formula & space group & case & theory & result & experiment \\
\hline
Sr6SnO8 & Fm-3m & - & HSE06 hybrid DFT & calculated direct band gap 4.07 eV; calculated density 4.95 g/cm³; energy relative to competing phases 16 meV atom⁻¹ & - \\
Lu₂GeI₂ & R-3m & - & r2SCAN+D4 & barrier height for layer gliding 0.84 meV/Å²; energy barrier for interlayer sliding at the more resistant gap if two exist 0.84 meV/Å² & - \\
NiAlSi & Cmce & - & r2SCAN meta-GGA & calculated density 4.68 g/cm³; cohesive energy (E_coh) 4.74 eV/atom; DOS at EF 0.282 per eV per atom & - \\
KNaCuAsO₄ & I-4 & - & an optimally tuned hybrid with spin-orbit coupling & calculated band gap 3.74 eV & - \\
CaTe & P63/mmc & - & r2SCAN meta-GGA & formation energy per atom -1.91 eV/atom & CaTe (Fm-3m): formation enthalpy -63 kcal/mol \\
NaSc₂AsS₂ & R-3m & - & r2SCAN+rVV10 & calculated density 3.43 g/cm³; cohesive energy (E_coh) 4.98 eV/atom & - \\
Sr₂Fe₃Al₉ & Cmcm & - & r2SCAN meta-GGA & net spin moment 0.00 μB/atom & - \\
Cr₂TcO₆ & P4₂/mnm & - & r2SCAN+U & largest atomic magnetic moment 2.31 Bohr magnetons; magnetisation μ0M 0.90 T; abs(P(EF)) 100 %; energy of the lowest non-ferromagnetic order relative to the ferromagnetic state 16 meV per magnetic atom & - \\
YThO₂N (01-11) & P3m1 & - & r2SCAN meta-GGA & specific surface energy 1.06 J m-2 & - \\
VW4Mo4 & Fmmm & (100) surface & r2SCAN meta-GGA & specific surface energy 3.28 J m-2 & - \\
ZrCl₂ & P6₃/mmc & - & optB86b-vdW & net spin moment 0.00 μB/atom & - \\
Cu₃Au₃Ta₂Te₈ & R3m & - & HSE06 hybrid DFT & calculated direct band gap 1.95 eV; calculated density 7.63 g/cm³; energy relative to competing phases 4 meV atom⁻¹ & - \\